Computed values

O_i near the o-Hf0.5Zr0.5O2(100)/a-SiO2 interface, 0.4 Å into the orthorhombic Hf0.5Zr0.5O2 from interface 2, bonded to 1 Hf + 1 Si + 1 Zr at charge +2, bonded to 1 Hf + 1 Si + 1 Zr at charge -2 by HSE06 (remark: one site in one model; a metastable level; the defect moves or rebonds away from this site; this method missed its lab check; includes rebonding) -> vertical charge transition level (-1 → 0, at the charge--1 geometry) above the valence band edge of orthorhombic Hf0.5Zr0.5O2 0.31 eV, relaxation energy after the vertical transition from charge -1 to 0 3.05 eV, mass-weighted atomic displacement on charge capture or emission, ΔQ (0/-1) 5.7 amu^½ Å
Ge(100)-(2×1), with one SH and one H on each dimer, and every SH on the same side of the row, band of the Ge-S stretch of SH bonded to Ge (one mode per cell) at the reacting site after the step S-H* + MoO2Cl2 → S-MoO2Cl* + HCl, 1.3 nm² cell by rev-vdW-DF2 (remark: the product may have lower forms) -> average bond length for the stretching mode 2.255 Å
Mg at the Σ13 (510)[001] symmetric tilt grain boundary in fcc Al, substituting for Al, 2.46 solute atoms per nm² by r2SCAN + Landauer transport (remark: this method missed its lab check on pure metals' clean boundaries; may not be converged) -> RA_doped − RA_clean 0.024 fΩ m², resistance–area product (RA) 0.323 fΩ m², average reflection probability R 32.0 %, Landauer conductance per unit area 0.9913 ×10¹⁵ S/m²
zinc blende gallium monophosphide (space group F-43m, cubic), substitutional Cr impurity at the Ga site, charge 0, spin 3/2, about C3v symmetry, nucleus: Ga with 4 P at 2.35 to 2.36 Å, 3.96 Å from the atom with the most spin, mean of 3 alike by DD-PBE0 on HSE06 geometries (remark: the isotropic part lacks core polarization) -> ⁶⁹Ga isotropic hyperfine coupling 44.5 MHz, dipolar hyperfine coupling T(⁶⁹Ga) (A∥ = A_iso + 2T) 2.08 MHz
Si(001)/SiO2 interface, model 2, Si dangling bond (backed by three Si, a centre of the Pb family) with added H near the interface, 1.3 Å into the Si from interface 2 by HSE06 (remark: one site in one model; a lower structure may be missing; this method missed its lab check) -> E(products) − E(reactants) for passivation by atom exchange with molecular H2, with εF at silicon midgap -1.13 eV
amorphous Ga2O3, O atom (bonded to 3 Ga; 2.73 Å from the defect) at an O vacancy with one H 2.4 Å away (charge -1; as H on metal; the missing O was bonded to 4 Ga; the metals nearest to the vacant site are Ga at 1.2 Å, Ga at 1.5 Å, Ga at 3.2 Å, Ga at 3.4 Å and Ga at 3.4 Å) by LAK on r2SCAN geometries (remark: such values missed their lab check; a learned potential made the glass; metals trap two of the electrons) -> C_Q (e²qQ/h) of ¹⁷O 6.57 MHz
monoclinic zirconium(IV) oxide, substitutional Os impurity at the Zr site, charge +3, spin 1/2, about C1 symmetry, nucleus: O with 1 Os at 2.11 Å, 3 Zr at 2.22 to 2.35 Å and 2 O at 2.34 to 2.39 Å, 2.11 Å from the atom with the most spin by HSE06 -> isotropic ¹⁷O HFCC 2.18 MHz, electron–nuclear dipolar coupling constant T for ¹⁷O (A∥ = A_iso + 2T) 3.39 MHz, ¹⁷O quadrupolar coupling constant CQ -6.46 MHz, nuclear quadrupole coupling asymmetry η 0.16, integrated spin magnetization in the atom's Voronoi volume -0.005 electrons, integrated p spin density inside the atomic PAW sphere -0.011 electrons
Ni3Al (space group Pm-3m), I trapped at a vacancy of Al, I next to 12 Ni, including the vacancy's formation, I taken from HI with release of H2, removed Al referred to the pure element by PBEsol on rescaled r2SCAN geometries (remark: not checked against measurements; run without spin, though r2SCAN would give the crystal moments) -> solution energy without ZPE correction 3.17 eV, energy of dissolution (r2SCAN ZPVE included) 3.18 eV
amorphous In-Ga-Zn-O (In:Ga:Zn = 1:1:2), Ga atom (bonded to 4 O; 3.33 Å from the defect) at interstitial H (charge -1; as H on metal; nearest metals Zn at 1.6 Å, Ga at 1.8 Å, Zn at 2.9 Å, Ga at 3.0 Å and Ga at 3.3 Å) by r2SCAN (remark: such values missed their lab check; a learned potential made the glass; usually not the lowest form at this charge; includes a lasting rearrangement of the glass) -> ⁷¹Ga quadrupole coupling C_Q (eQV_zz/h) -23.8 MHz, asymmetry parameter of the nuclear quadrupole interaction 0.51
the reaction CH3C(CH)N* → CH3CN* + CH* on Ni/Si-terminated NiSi(010) (axes b < a < c) by r2SCAN+rVV10//rev-vdW-DF2 (remark: the same calculation in rev-vdW-DF2 missed its lab check; the barrier may be too low, as DFT didn't follow the whole path) -> barrier height from the adsorbed reactant to the transition state 1.32 eV
a 6-layer stack of WSe2 in AbA BcB CaC AbA CaC BcB stacking, sites lettered from the bottom, anions in capitals by rev-vdW-DF2 with spin-orbit coupling (remark: not checked against measurements) -> Γ-point valence band edge referenced to the upper vacuum level -4.956 eV, layer-projected weight of the valence band maximum (VBM) on layer 1 from the bottom 0.00 %, layer-projected weight of the valence band maximum (VBM) on layer 2 from the bottom 6 %, layer-projected weight of the valence band maximum (VBM) on layer 3 from the bottom 26 %, layer-projected weight of the valence band maximum (VBM) on layer 4 from the bottom 43 %, layer-projected weight of the valence band maximum (VBM) on layer 5 from the bottom 22 %
a single W adatom at an A step (with a square microfacet) of Pd(111) by PBEsol (remark: the adatom is metastable, as it's lower once it enters or rearranges the surface) -> first-neighbor distance to Pd at the foot of the step 2.37 Å, Bader partial charge at the base of the step 1.02 e, absolute value of the Hirshfeld magnetic moment at the step's foot 0.00 Bohr magnetons
the reaction Rh(EtCp)(CO)2* → Rh(CO)2* + (EtCp)* on Rh(111) precovered with 7.6 CO per nm², 1.57 nm² cell by harmonic transition-state theory on r2SCAN+rVV10//rev-vdW-DF2 (remark: the same calculation in rev-vdW-DF2 missed its lab check on clean surfaces' barriers; the energy of spin polarization is rev-vdW-DF2's; any barrier to entering the layer is left out; only an estimate, as no saddle converged; the slab's lower magnetic state isn't used; may be too fast, as any rise to the separated fragments isn't counted) -> log10 of the reactive uptake coefficient at 300 °C, excluding site blocking by the layer -1.5
bare Si(001) slab with the (2×1) reconstruction, band of the Ge-H stretch of GeH bonded to three Si (one mode per cell) at the reacting site after the step NH3(g) → NH2* + H* (at neighbouring atoms of two dimers in one row (bare Ge and bare Ge)), 2.4 nm² cell by PBEsol (remark: not checked against measurements; the product may have lower forms) -> IR intensity per cell with the field normal to the surface 13 km/mol
Ca interstitial in a-SiOCN with 11% H, Fermi level at mid-gap by r2SCAN+rVV10 on r2SCAN geometries (remark: not checked against measurements; the glass is a bond-switching model; no lower charge was tried) -> equilibrium charge state 0.00 e
amorphous oxide of In and Zn in the atomic ratio 1:1, Zn atom (neighbours O at 1.98, 1.99 and 2.08 Å; H at 1.62 Å; nearest metal Zn at 2.73 Å; 1.62 Å from the defect) at an O vacancy holding two H (charge 0; as two H on metals; the missing O was bonded to 2 In and 2 Zn; nearest metals Zn at 2.0 Å, In at 2.1 Å, Zn at 2.5 Å, In at 2.7 Å and In at 3.4 Å) by HSE06 on r2SCAN geometries (remark: such values missed their lab check; a learned potential made the glass; the structure isn't a minimum in HSE06) -> nuclear quadrupole coupling constant C_Q of ⁶⁷Zn -19.3 MHz, asymmetry parameter of the nuclear quadrupole interaction 0.65
cleavage of the Si–Ge bond by aqueous HF2⁻ in the Si(OH)F2-GeH3 cluster model of SiGe, 3 further explicit waters, etchant at 1 mol/L, associative path by B3LYP-D4/C-PCM (remark: this method missed its lab check; ωB97M-V's barriers for Ge and SiGe are far above those from measured etch rates) -> Gibbs free energy increase at 25 °C between the two points that define the ωB97M-V barrier 49.0 kJ mol⁻¹
the gas-phase dissociative electron attachment e⁻ + TePh2 → TePh + Ph⁻ by ωB97M-V//ωB97X-D3(BJ) (remark: not checked against measurements) -> thermodynamic threshold energy at 0 K 1.53 eV
amorphous In-Ga-Zn-O (In:Ga:Zn = 1:2:1), Ga atom (bonded to 5 O; 3.81 Å from the defect) at interstitial H (charge -1; as a hydroxyl; nearest metals Ga at 2.5 Å, In at 2.7 Å, In at 3.0 Å, Ga at 3.1 Å and Zn at 3.1 Å) by r2SCAN (remark: not checked against measurements; a learned potential made the glass; it may ionize in a larger cell; metals trap two of the electrons, and in HSE06 such forms are almost never as stable as charge +1; without the cell's charged background, about 0.2 eV higher per unit of positive charge; with the core hole its sign may differ) -> initial-state Ga 1s core-level binding energy shift relative to the Ga average in the defect-free film -0.26 eV, initial-state ΔBE(Ga 1s) vs. the same atom without the defect 0.12 eV
zinc blende ZnSe (space group F-43m, cubic), substitutional P impurity at the Se site, net spin 1 μB at charge 0 and 0 μB at charge -1 by r2SCAN (remark: depends on the cell's size; this method missed its lab check) -> ε(0/-1) − Ev 0.17 eV, Ec − ε(0/-1) 1.70 eV; vs experiment: ZnSe (F-43m): defect level above the valence band = 0.085 eV (for P, acceptor), defect level above the valence band = 85 meV (for P, acceptor, shallower of two levels, approximate value)
reaction Ru(CH2CHCH2)2(cod)* → Ru(CH2CHCH2)(CH2CHCH)(cod)* + H* on Ru(0001) precovered with 7.5 O per nm², 1.59 nm² cell, cod: 1,5-cyclooctadiene by rev-vdW-DF2 (remark: this method missed its lab check on clean surfaces' barriers; any barrier to entering the layer is left out) -> saddle-point energy with respect to the gaseous reactant -0.82 eV
amorphous CaMgSi2O6, one He atom, at one cell's lowest site, centred 2.6 Å from the nearest atom of the undisturbed glass, closest contact He to O 2.65 Å by r2SCAN on r2SCAN+rVV10 geometries (remark: not checked against measurements; a learned potential made the glass) -> solution energy (relative to the free gas, negative if bound) 0.07 eV
fluorine substituting for oxygen in amorphous indium gallium zinc oxide (In:Ga:Zn = 2:1:2), at an O site originally bonded to Zn at 1.93 Å, Zn at 1.93 Å, In at 2.16 Å, In at 2.22 Å by r2SCAN (remark: a learned potential made the glass; not checked against measurements; one site in one model) -> Fermi level, counted upwards from the conduction band minimum, at which the ion takes two electrons and parts into a neutral O vacancy and a distant ion (charge +1) 1.08 eV
amorphous Al2O3 with 7.2 OH per nm², band of the O-H stretch of hydrogen-bonded OH bonded to two Al (the higher in wavenumber of 2 such; one mode per cell) at the reacting site after the step O-H* + HfCl4 → O-HfCl3* + HCl, 1.1 nm² cell by r2SCAN+rVV10 (remark: not checked against measurements; one small patch, and a learned potential made the glass; other bonds also changed, which the equation doesn't show; the product may have lower forms) -> IR intensity per cell with the field normal to the surface 68 km/mol
reaction Cu(P(CH3)3)(acac)* → Cu(P(CH3)3)* + acac* on Al-terminated θ-CuAl2(001) precovered with 16.4 H per nm², 1.83 nm² cell, acac: acetylacetonate by rev-vdW-DF2 (remark: this method missed its lab check on clean surfaces' barriers; the surface itself rearranges; the layer rearranges into a higher form than its reference, and a lower one may exist; may include a further rebuilding of the surface; further bonds break past the saddle) -> saddle-point energy with respect to the gaseous reactant -1.92 eV
amorphous oxide of In and Zn in the atomic ratio 2:1, Zn atom (bonded to 4 O at 1.91 to 1.96 Å), defect-free, quenched sample 5 by r2SCAN with semicore states (remark: such values missed their lab check; a learned potential made the glass) -> nuclear quadrupole coupling constant C_Q of ⁶⁷Zn 15.4 MHz
Rh in place of one Ta atom 1.2 Å below the Si-terminated TaSi2(10-12) surface by r2SCAN+rVV10 on rescaled rev-vdW-DF2 geometries (remark: the same calculation in rev-vdW-DF2 missed its lab check on pure metals) -> substitution energy of Rh for Ta relative to bulk Rh and bulk Ta -0.02 eV, E_segr from a like site at 4.2 Å depth to this site (negative if exothermic) -1.05 eV
vapor-phase conversion of IrCl3 to Ir((CH3)3CNH)Cl2 by protonolysis with (CH3)3CNH2 (byproduct HCl) by PW6B95-D3(BJ)//ωB97X-D3(BJ) (remark: the same calculation in ωB97M-V missed its lab check on activation energies; strong spin-orbit coupling is left out) -> Δ‡H at 298 K (triplet PES, referenced to separated reactants) -12.1 kJ mol⁻¹
columbium (space group Im-3m, cubic), S on Nb's site at the 1/2⟨111⟩ edge dislocation, Burgers vector 1/2⟨111⟩, line along ⟨112⟩, glide plane (110), one defect per 8.0 Å of line by PBEsol (remark: the same calculation in r2SCAN missed its lab check in other metals) -> binding energy to the dislocation (positive = attractive) 1.31 eV
initially bare α-MoO3(010), after adsorbing 10.8 HCl per nm², 1.29 nm² cell by r2SCAN+rVV10 (remark: a rebuilt layer, which a real surface needn't reach; from a provisional projection; the slab may be too thin) -> ⟨ICOHP⟩ of H–O bonds, added H bound to 1 O -8.75 eV, mean hydrogen–oxygen bond order (ICOBI) for added hydrogen bound to 1 O 0.69
layered hexagonal phase of GaN containing magnesium at 25% and tin at 25% of the cation sites, constrained to stay flat, stress-free, one quasi-random Ga24Mg12Sn12N48 cell by r2SCAN+rVV10 -> effective number of nearest neighbors of N 4.0, mean N bond length 2.040 Å
an extra Zn atom in amorphous ZrSiO4, Fermi level at mid-gap by PBEsol on r2SCAN geometries (remark: not checked against measurements; a learned potential made the glass) -> equilibrium charge state 2 e